B2GP-PLYP-D3(BJ)//ωB97X-D3(BJ) run on the gas-phase dissociative ionization e⁻ + SbH2(NiPr2) → SbH2⁺ + NiPr2 + 2 e⁻ (remark: not checked against measurements) finished: thermochemical threshold at 0 K = 10.61 eV
CCSD(T)//ωB97X-D3(BJ) run on gas-phase dissociative ionization e⁻ + SiMe2(OEt)2 → SiMe2(OEt) + OEt⁺ (rearranged) + 2 e⁻ (remark: not checked against measurements) finished: thermochemical threshold at 0 K = 11.58 eV